rhombohedral BaBiO₃ (R3̄, No. 148), Hf_Ba, sublattice concentration 1/8 by r²SCAN → average distance from the dopant site to its 3 nearest neighbors 2.040 Å, relative change in mean atomic volume 0.379 %
RbSnCl₃ (R3̄, No. 148), Tl_Sn, 25% Tl doping by r²SCAN → average distance from the dopant site to its 3 nearest neighbors 3.139 Å, relative change in mean atomic volume -8.544 %
β-As₂Te₃ (R3̄m, No. 166), Pd_Te (3-fold site), sublattice concentration 1/21 by r²SCAN+rVV10 → average distance from the dopant site to its 3 nearest neighbors 2.581 Å, relative change in mean atomic volume -2.268 %
ordered GaTe₀.₃₇₅Se₀.₆₂₅ (Pm, No. 6), As_Te (site 1 of 3), sublattice concentration 1/6 by r²SCAN+D3(BJ) (remark: doubtful: the k-mesh, or the interpolation on it, may be too coarse) → average distance from the dopant site to its 3 nearest neighbors 2.417 Å
Zn2Si3O8 (C2/m), H substituting for O (site 1 of 4), 1 in 24 by r²SCAN (remark: doubtful: the result may have an error that comes from the set-up or the analysis) → average distance from the dopant site to its 3 nearest neighbors 1.850 Å
WSTe (F-43m), As substituting for S, 1 in 16 by r²SCAN → average distance from the dopant site to its 3 nearest neighbors 2.500 Å
Ga₅Al₃Se₅S₃ (P3m1, No. 156), I_S (site 2 of 3), 16.7% I doping by r²SCAN+D3(BJ) → average distance from the dopant site to its 3 nearest neighbors 2.870 Å, relative change in mean atomic volume 1.859 %
NbSn4S8Se2 (P-3m1), Bi substituting for Se, 1 in 6 by r²SCAN+D3(BJ) (remark: doubtful: the cells may differ in a second way, such as a distortion that only some of them made, so their differences needn't come from the stated change) → average distance from the dopant site to its 3 nearest neighbors 2.874 Å
CsAcTe₂ (R3̄m, No. 166), Sb_Te, 25% Sb doping by r²SCAN (remark: doubtful: the cells may be in different spin or electronic states, so their differences needn't come from the stated change) → average distance from the dopant site to its 3 nearest neighbors 3.435 Å
Ag₂BiO₃ (Pnn2, No. 34), Hg_Ag (3-fold site), sublattice concentration 1/8 by GGA-PBEsol (remark: doubtful) → average distance from the dopant site to its 3 nearest neighbors 2.194 Å
Sb₅Se₈ (F4̄3m, No. 216), Te_Se (3-fold site), sublattice concentration 1/32 by r²SCAN → average distance from the dopant site to its 3 nearest neighbors 2.974 Å
rhombohedral graphite (C), P_C, sublattice concentration 1/50 by r²SCAN+rVV10 (remark: doubtful: a reported test of magnetic order or of stability may not show what is said of it) → average distance from the dopant site to its 3 nearest neighbors 1.698 Å
Ti5V3Al2N6 (P3m1), Bi substituting for Ti (site 2 of 5), 5% Bi by r²SCAN (remark: doubtful: the result may have an error that comes from the set-up or the analysis) → average distance from the dopant site to its 3 nearest neighbors 2.696 Å
IrGaO4 (I41md), C substituting for O (next to 2 Ga and 1 Ir), 3.12% C by r²SCAN (remark: doubtful: the result may have an error that comes from the set-up or the analysis) → average distance from the dopant site to its 3 nearest neighbors 2.075 Å
smirnite (Bi₂TeO₅), Hf_Bi (3-fold site), sublattice concentration 1/8 by r²SCAN+D3(BJ) (remark: doubtful) → average distance from the dopant site to its 3 nearest neighbors 2.072 Å
MnCO₃ (P2/c, No. 13), Sn_C, sublattice concentration 1/6 by r²SCAN (remark: not the ground state) → average distance from the dopant site to its 3 nearest neighbors 1.947 Å, relative change in mean atomic volume 4.827 %